Calculated properties

Within r2SCAN+rVV10, Fe_5 on α-cristobalite SiO2(101) with 4.9 F/nm² (energetically preferred 3D or upright adsorption geometry) is found to have a shortest Fe-Fe distance within the cluster of 2.27 Å, a shortest distance to a surface O atom of 2.04 Å, a net Bader charge on the cluster of 0.95 e, a net Hirshfeld spin moment on the cluster of 15.9 μB and an adhesion energy against the free cluster frozen in this shape (positive if bound) of 1.01 eV. Within PBEsol on r2SCAN+rVV10 geometries, a free-standing (110) slab of tetragonal (P42/nmc) HfO2 with 6 cation layers (planes indexed in a 3.6 Å × 3.6 Å × 5.2 Å cell, peroxide-type O adatom coverage of 2 per 26 Å² cell on each face) (remark: not checked against measurements; it may have no barrier to the lower form; only metastable) is found to have a surface energy (mean of both faces, relative to the crystal and free O2 at 0 K) of 1.68 J/m2, an energy relative to the bulk monoclinic (P21/c) phase and free O2 at 0 K of 589.6 meV per cation and a magnitude of the difference between its faces' vacuum levels of 0.01 eV. The reaction Sn* + 4 F* + 4 NH3(g) → Sn vacancy + Sn(NH2)4(g) + 4 HF(g) at a top Sn atom (originally bonded to 6 F) on SnF4(001) (1.65 nm² cell) was studied in rev-vdW-DF2//r2SCAN+rVV10 (remark: r2SCAN+rVV10 missed its lab check on which materials etch), where its overall reaction energy per atom removed equals 5.36 eV. Within r2SCAN+rVV10, the reaction Fe(CH3CN)* + 2 Cl* → Fe vacancy + FeCl2(CH3CN)(g) at a top Fe atom (originally bonded to 5 Cl) on (10-14) facet of FeCl2 (1.50 nm^2 surface supercell) (remark: not checked against measurements; includes a rearrangement of the surface; the vacancy's form may be peculiar to r2SCAN+rVV10) is found to have a desorption energy of the etch product of 2.14 eV. Within DD-PBE0 on HSE06 geometries, the silicon-magnesium pair (SiC–MgSi) in 4H-SiC (#186) (4H polytype, charge +1, spin 1/2, on the hexagonal site of Si and the quasi-cubic site of C, about Cs symmetry, nucleus: C with 4 Si at 1.86 to 1.90 Å, 3.44 Å from the atom with the most spin, mean of 2 alike) (remark: this charge is never the stable one) is found to have an isotropic ¹³C hyperfine coupling a of 6.43 MHz, an axial ¹³C hyperfine coupling b (A∥ = a + 2b) of 2.42 MHz and a net spin on the atom (in its Voronoi cell) of 0.021 electrons. N on O's site next to N on O's site in HfZrO4 (Pc) (polar orthorhombic phase, Hf and Zr in alternate (001) planes, charge +1, spin 1/2, on the O site with 1 Hf and 2 Zr at a mean 2.11 Å and the O site with 1 Hf and 2 Zr at a mean 2.11 Å, about C1 symmetry, nucleus: Zr with 5 O at 2.05 to 2.22 Å and 2 N at 2.06 to 2.20 Å, 2.06 Å from the atom with the most spin) was studied in r2SCAN on HSE06 geometries (remark: the isotropic part lacks core polarization; in a test radical the isotropic part was over 25% off the all-electron value), where its axial ⁹¹Zr hyperfine coupling b (A∥ = a + 2b) equals -1.83 MHz. Within RPBE//rev-vdW-DF2, HI on CO-precovered Rh(111) (9.9 CO/nm²) (cell cross-section 1.01 nm^2) (remark: the same calculation in rev-vdW-DF2 missed its lab check on clean surfaces; the layer rearranges into a higher form than its reference, and a lower one may exist; an adsorbed state may be short-lived) is found to have a change in adsorption energy from the clean surface (positive if weaker) of 0.95 eV. a V_O–S complex near the Al2O3/GaN(0001) interface (amorphous Al2O3 on GaN(0001) (Ga face), interface no. 1, 0.8 Å from the interface into the Al2O3) was studied in DFT-r2SCAN (remark: one site in one model; one charge is only metastable; the same calculation in HSE06 missed its lab check), where its transition level above valence band of GaN (+1/0) equals -0.35 eV. aqueous Si-Ge scission with F⁻ as the etching species (Si(GeH3)(OH)2-GeH3 cluster for SiGe) (4 additional explicit water molecules, 1 M etchant, associative mechanism) was studied in ωB97M-V/SMD//B3LYP-D4 (remark: this method missed its lab check; the change with temperature is unreliable; ωB97M-V's barriers for Ge and SiGe are far above those from measured etch rates), where its Gibbs energy barrier at 80 °C (largest rise from the reactants or any minimum reached first) equals 41.1 kJ/mol and its log10 of the Eyring rate per bond in s⁻¹ (80 °C, 1 mol/L of etchant) equals 6.8. Within r2SCAN + T-matrix and Boltzmann transport, Mn on Zn's site in ZnInGaO4 (R3m) (ordered model, charge +3, 2 unpaired electrons, no free-carrier scattering, 1e20 defects/cm³, averaged over directions) (remark: this method missed its lab check on dopants that give free carriers; the defect's scattering is probably a little low; leaves out scattering by the defect's spin or reorientation; the real, disordered material conducts heat much less well) is found to have a lattice thermal conductivity at 200 K of 24.3 W/(m K), a lattice thermal conductivity at 400 K of 12.2 W/(m K) and a lattice thermal conductivity at 600 K of 8.25 W/(m K). Within rev-vdW-DF2//r2SCAN+rVV10, the removal of one surface atom as NbO2(g) on O adsorbed on clean Nb(110), coverage 13.0 nm⁻² (0.92 nm^2 surface supercell) (remark: not checked against measurements; an upper bound) is found to have a removal energy (at the easiest site found, with any ligands taken from the surface) of 7.51 eV. The hydrogen-germanium pair (H_i–Ge_La) in A-type La2O3 (charge +1, spin 1/2, about Cs symmetry, nucleus: La with 7 O at 2.34 to 2.66 Å, 3.45 Å from the atom with the most spin) was studied in PBEsol on HSE06 geometries (remark: this charge is never the stable one; the isotropic part lacks core polarization), where its isotropic ¹³⁹La hyperfine coupling a equals 20.1 MHz and its axial ¹³⁹La hyperfine coupling b (A∥ = a + 2b) equals 0.55 MHz.